First-principles data

Fd-3m MgAl2O4(111) on R-3m Sr3V2O8(0001) was studied in r2SCAN+rVV10, where its W_sep equals 2.73 J m⁻², its shortest interatomic distance across the interface equals 1.85 Å and its interface dipole Δ equals 0.876 eV.
Within r2SCAN+rVV10, the MgBr2(0001)/K2Pt(111) interface is found to have a W_sep of 0.162 J m⁻², a shortest interatomic distance across the interface of 3.30 Å and an interface dipole Δ of 0.217 eV.
Within r2SCAN+rVV10, the FeSe2(001)/WSe2(0001) interface is found to have a W_sep of 0.329 J m⁻², a shortest interatomic distance across the interface of 3.39 Å and an interface dipole Δ of 0.110 eV.
the SrTiO3(110)/La2Si2O7(011) interface was studied in r2SCAN+rVV10, where its W_sep equals 0.893 J m⁻², its shortest interatomic distance across the interface equals 2.39 Å and its interface dipole Δ equals 0.183 eV.
the InGaP2(112) [zincblende (110)]/Lu2O3(110) interface was studied in r2SCAN+rVV10, where its W_sep equals 0.779 J m⁻², its shortest interatomic distance across the interface equals 1.94 Å and its interface dipole Δ equals 1.74 eV.
Within r2SCAN+rVV10, the AlGaN2(100) [wurtzite (11-20)]/CaP(10-10) interface is found to have a W_sep of 1.59 J m⁻², a shortest interatomic distance across the interface of 2.33 Å and an interface dipole Δ of 1.50 eV.
the PtAs2(110)/cubic CdS(110) interface, coincidence cell 2 was studied in r2SCAN+rVV10, where its W_sep equals 1.16 J m⁻², its shortest interatomic distance across the interface equals 2.46 Å and its interface dipole Δ equals 0.130 eV.
Within r2SCAN+rVV10, the Sn(110)/MnAl(001) interface is found to have a W_sep of 2.24 J m⁻², a shortest interatomic distance across the interface of 2.71 Å and a CPD of 0.686 eV.
the BaNiO3(10-10)/MgF2(101) interface was studied in r2SCAN+rVV10, where its W_sep equals 0.507 J m⁻², its shortest interatomic distance across the interface equals 2.35 Å and its interface dipole Δ equals -1.82 eV.
C2/m CuAl(001) on Pm-3m RuAl(110) was studied in r2SCAN+rVV10, where its W_sep equals 3.69 J m⁻², its shortest interatomic distance across the interface equals 2.50 Å and its CPD equals -0.771 eV.
Within r2SCAN+rVV10, the Os(0001)/tetragonal MoO2(100) interface, coincidence cell 3 is found to have a W_sep of 2.46 J m⁻², a shortest interatomic distance across the interface of 2.01 Å and a CPD of -0.904 eV.
Within r2SCAN+rVV10, Ir(001) on HfO2(210) (polar orthorhombic hafnia structure) (remark: this method failed a lab check: a work of adhesion's change between two substrates) is found to have a W_sep of 2.05 J m⁻², a work of adhesion (capped at twice the metal surface energy) of 2.05 J m⁻² and a contact angle of 115 deg.
Within r2SCAN+rVV10, the rhombohedral GeTe(11-20)/AgAlTe2(101) interface is found to have a W_sep of 0.582 J m⁻², a shortest interatomic distance across the interface of 2.67 Å and an interface dipole Δ of -0.210 eV.
Within r2SCAN+rVV10, the MnTiO3(10-14)/BaSnF6(01-12) interface is found to have a W_sep of 1.15 J m⁻², a shortest interatomic distance across the interface of 2.02 Å and an interface dipole Δ of -0.340 eV.
Im-3m W(110) on Fm-3m La(100) was studied in r2SCAN+rVV10, where its W_sep equals 2.85 J m⁻², its shortest interatomic distance across the interface equals 2.85 Å and its CPD equals 2.23 eV.
Within r2SCAN+rVV10, I4/mmm KrF2(101) on Pca21 HfO2(100) is found to have a W_sep of 1.24 J m⁻², a shortest interatomic distance across the interface of 2.08 Å and an interface dipole Δ of -0.881 eV.
the TiN(100)/SiSe2(010) interface was studied in r2SCAN+rVV10 (remark: this method failed a lab check: work of separation), where its W_sep equals 0.501 J m⁻².
Within r2SCAN+rVV10, the GeSe(100)/MoSe2(0001) interface, coincidence cell 2 is found to have a W_sep of 0.398 J m⁻², a shortest interatomic distance across the interface of 3.42 Å and an interface dipole Δ of -0.0202 eV.
the Fe3O4(111)/ThRh3(111) interface was studied in r2SCAN+rVV10, where its W_sep equals 3.67 J m⁻², its shortest interatomic distance across the interface equals 2.35 Å and its CPD equals -0.253 eV.
Within r2SCAN+rVV10, the Tl(10-11)/Rb2PtS2(011) interface (remark: this method failed a lab check: work of separation) is found to have a W_sep of 0.542 J m⁻².
the Ni2Si(001)/LiOH(001) interface was studied in r2SCAN+rVV10 (remark: this method failed a lab check: work of separation), where its W_sep equals 0.493 J m⁻².
Within r2SCAN+rVV10, the TaC(100)/HfC(100) interface, coincidence cell 2 is found to have a W_sep of 1.84 J m⁻², a shortest interatomic distance across the interface of 1.42 Å and a CPD of -0.216 eV.
Within r2SCAN+rVV10, the Tm(0001)/LaMg2(111) interface is found to have a W_sep of 2.24 J m⁻², a shortest interatomic distance across the interface of 3.26 Å and a CPD of -0.455 eV.
Within r2SCAN+rVV10, the Hf3Te2(001)/Cr5B3(001) interface is found to have a W_sep of 2.86 J m⁻², a shortest interatomic distance across the interface of 2.64 Å and a CPD of -0.221 eV.